Compound & Symmetry & Case & Method & Remark & Result \\
\hline
aminated m-HfO$_2$(001) with 3.8 bridging NH$_2$/nm² and 3.8 bridging OH/nm² & - & C atom (bonded to H and 2 C; one of 3 alike) of intact adsorbed pyridine, adsorbed at an areal density of 0.95/nm² & r2SCAN on r2SCAN+rVV10 geometries & the surface is metastable, as it has a lower form; less sure, as electrons probably drifted into a level that the hole pulls down & Bader charge on C in the core-hole state, including the charge of the hole -1.25 e; adsorbate Bader electron gain in the core-hole state (overstates charge transfer) 0.16 \\
surface-hydroxylated m-ZrO$_2$(-111) (4.5 OH_br/nm²) & - & C atom (bonded to 2 H, O and C) of intact adsorbed SiMe3(OEt), adsorbed at an areal density of 0.75/nm² & r2SCAN on r2SCAN+rVV10 geometries & a bond of the surface opens & atoms-in-molecules (AIM) charge on C in the ground state 0.47 e; Bader charge on C in the core-hole state, including the charge of the hole -0.58 e; adsorbate Bader electron gain in the core-hole state (overstates charge transfer) 0.11 \\
hydroxylated (0001) surface of hexagonal La$_2$O$_3$ with 10.0 OH groups per nm² & - & C atom (in C6H16N2Zr; bonded to 3 H and C; one of 2 alike) of the adsorbed product of the step O-H* + O-Zr(NEtMe)3* → (O)2Zr(NEtMe)2* + HNEtMe (earlier: Zr(NEtMe)4 binds at O-H and loses NEtMe as HNEtMe), adsorbed at an areal density of 0.83/nm² & r2SCAN on r2SCAN+rVV10 geometries & one of several forms of this termination; the surface is metastable, as it has a lower form; the product may have lower forms; a little less sure, as it converged slowly & Bader charge on C in the core-hole state, including the charge of the hole -1.09 e; adsorbate Bader electron gain in the core-hole state (overstates charge transfer) 0.11 \\
hydroxylated (001) face of anatase-phase TiO$_2$ bearing 4.7 terminal OH groups per square nanometer & - & C atom (in C4H11O3Ti; bonded to 2 H, O and C; one of 2 alike) of the adsorbed product of the step O-Ti(OEt)3* + H2O → O-Ti(OH)(OEt)2* + EtOH (earlier: Ti(OEt)4 monomer binds at O-H and loses OEt as EtOH), adsorbed at an areal density of 0.78/nm² & r2SCAN on r2SCAN+rVV10 geometries & the real surface's full reconstruction is left out; the product may have lower forms & atoms-in-molecules (AIM) charge on C in the ground state 0.58 e; Bader charge on C in the core-hole state, including the charge of the hole -0.53 e; adsorbate Bader electron gain in the core-hole state (overstates charge transfer) 0.18 \\
an extra C atom in amorphous Ru37Ta37N26 & - & in one cell, at the most stable site, with nearby atoms Ru 2.05, Ru 2.12, Ta 2.13, Ru 2.16, Ta 2.29, Ta 2.29 Å away & r²SCAN & a learned potential made the glass & C net atomic charge (Bader partitioning) -1.38 e; approximate partial atomic volume of carbon 6.8 Å³; largest single-atom displacement in the host matrix (species: Ta) 0.41 Å \\
α-cristobalite SiO2(101) with 4.9 F per nm² & - & C atom (bonded to H, O and 2 C) of intact adsorbed AlMe2(OiPr), coverage 0.61 per nm² & r2SCAN on r2SCAN+rVV10 geometries & - & atoms-in-molecules (AIM) charge on C in the ground state 0.41 e; Bader charge on C in the core-hole state, including the charge of the hole -0.62 e; adsorbate Bader electron gain in the core-hole state (overstates charge transfer) 0.10 \\
bare β-Si3N4(0001) & - & C atom (in C12H9Co2O6; bonded to O and Co; C-O 1.23 Å, C-Co 1.66 Å) of reacted dicobalt hexacarbonyl tert-butylacetylene (split into C12H9Co2O6 (on N and Si) and H (on N)), coverage 0.67 per nm² & r2SCAN on r2SCAN+rVV10 geometries & the surface is metastable, as it has a lower form; other products may be lower; less sure, as electrons probably drifted into a level that the hole pulls down & Bader charge on C in the core-hole state, including the charge of the hole 0.07 e; adsorbate Bader electron gain in the core-hole state (overstates charge transfer) 0.31 \\
fluorinated (111) face of bixbyite-structured Y$_2$O$_3$ carrying 3.1 bridging fluorine atoms per square nanometer & - & C atom (in CHO2; bonded to H and 2 O) of reacted HCOOH (split into CHO2 (on Y) and H (on O)), adsorbed at an areal density of 0.52/nm² & r2SCAN on r2SCAN+rVV10 geometries & other products may be lower & atoms-in-molecules (AIM) charge on C in the ground state 1.67 e \\
OH- and H-passivated Si(100)-2×1 (one of each per dimer, OH lining one side of the row and H the other) & - & C atom (in a molecule with no bond to the surface; bonded to H and 2 C; one of 4 alike) of intact adsorbed benzotriazole, adsorbed at an areal density of 0.85/nm² & r2SCAN on r2SCAN+rVV10 geometries & the surface is metastable, as it has a lower form & atoms-in-molecules (AIM) charge on C in the ground state -0.02 e; Bader charge on C in the core-hole state, including the charge of the hole -1.21 e; adsorbate Bader electron gain in the core-hole state (overstates charge transfer) 0.07; peak-to-peak variation of the initial-state carbon 1s shift among like atoms 0.22 eV \\
Co(0001) (clean surface) & - & C atom (bonded to 2 H, C and Ga; C-C 1.53 Å, C-Ga 2.05 Å; one of 2 alike) of intact adsorbed GaEt3, adsorbed at an areal density of 1.19/nm² & r2SCAN on r2SCAN+rVV10 geometries & at best metastable, as a reacted form is lower & atoms-in-molecules (AIM) charge on C in the ground state -0.40 e; Bader charge on C in the core-hole state, including the charge of the hole -1.17 e; adsorbate Bader electron gain in the core-hole state (overstates charge transfer) 0.58 \\
fluorinated wurtzite ZnO(10-10) (F coverage 11.9 nm⁻²) & - & C atom (bonded to H and 2 C) of intact adsorbed hexafluoroacetylacetone (enol), adsorbed at an areal density of 0.75/nm² & r2SCAN on r2SCAN+rVV10 geometries & the surface is metastable, as it has a lower form; at best metastable, as a reacted form is lower; a bond of the surface opens & atoms-in-molecules (AIM) charge on C in the ground state 0.21 e \\
hydroxylated (111) surface of bixbyite-type In$_2$O$_3$ with a bridging OH coverage of 3.4 nm⁻² & - & C atom (in C2F3O2; bonded to 2 O and C) of the adsorbed product of the step OH* + CF3COOH → O2CCF3* + H2O, adsorbed at an areal density of 0.56/nm² & r2SCAN on r2SCAN+rVV10 geometries & the product may have lower forms & atoms-in-molecules (AIM) charge on C in the ground state 1.82 e \\
bare Cu(111) & - & C atom (bonded to 2 H, N and C) of intact adsorbed HNEtMe, coverage 1.14 per nm² & r2SCAN on r2SCAN+rVV10 geometries & the hole is probably overscreened in this small cell & Bader charge on C in the core-hole state, including the charge of the hole -0.78 e; adsorbate Bader electron gain in the core-hole state (overstates charge transfer) 0.37 \\
(2×2)-O_fcc/Pt(111) at θ_O = 0.25 & - & C atom (in CO; bonded to O, and to Pt of the surface) of the adsorbed product of the step Ru(dmbd)(CO)3 → Ru(dmbd)(CO)2* + CO* (dmbd = 2,3-dimethylbutadiene), adsorbed at an areal density of 0.94/nm² & r2SCAN on r2SCAN+rVV10 geometries & the program warned about the relaxation's electronic state; the product may have lower forms & atoms-in-molecules (AIM) charge on C in the ground state 1.11 e; Bader charge on C in the core-hole state, including the charge of the hole 0.41 e; adsorbate Bader electron gain in the core-hole state (overstates charge transfer) 1.13 \\
4H-carborundum & P6$_3$mc, No. 186 & substitutional P on the Si site adjacent to substitutional Cl on the C site, 4H polytype, charge +2, on the C site with 4 Si at 1.89 Å and the Si site with 4 C at 1.89 to 1.90 Å, atom: C with 1 P at 1.80 Å and 3 Si at 1.91 to 1.92 Å, 1.8 Å from the defect & r²SCAN & - & QTAIM atomic charge of C in the ground state -2.48 e; Δq$_{Bader}$(C) relative to the pristine bulk 0.25 e \\
clean TiN(100) & - & C atom (in CH3; bonded to 3 H, and to Ti of the surface) of the adsorbed product of the step AlMe2(OiPr) → AlMe(OiPr)* + Me*, adsorbed at an areal density of 0.86/nm² & r2SCAN on r2SCAN+rVV10 geometries & the program warned about the relaxation's electronic state; the product may have lower forms & atoms-in-molecules (AIM) charge on C in the ground state -0.43 e \\